| Formula | Space group | Case | Method | Result |
|---|---|---|---|---|
| Co2NiAl3 | C2/m, #12 | (001) in-plane biaxial strain of -4.5% | BEEF-vdW | DOS within ~0.2 eV of E_F 0.497 states/eV per atom; strain energy 42.15 meV/atom; average in-plane stress (tensile positive) -12.58 GPa |
| PbGe | Imm2 | - | optB88-vdW | DOS within ~0.2 eV of E_F 0.163 states/eV per atom |
| Ti4GaC2As | P-6m2, #187 | - | HSE06 hybrid DFT | DOS within ~0.2 eV of E_F 0.397 states/eV per atom |
| CuTe2S | Cm, #8 | - | optB88-vdW | DOS within ~0.2 eV of E_F 0.289 states/eV per atom; Fermi velocity averaged over the Fermi surface 6.412 10⁵ m/s; orientationally averaged unscreened plasma frequency 3.784 eV; ρ_0λ averaged over transport directions 25.59 10⁻¹⁶ Ω m² |